First-principles data

Formula & Symmetry & Method & DOS near E$_F$ (about ±0.4 eV) [states/eV per atom] \\
\hline
Zr5Ti3N8 & Cmm2 & r2SCAN & 0.378 \\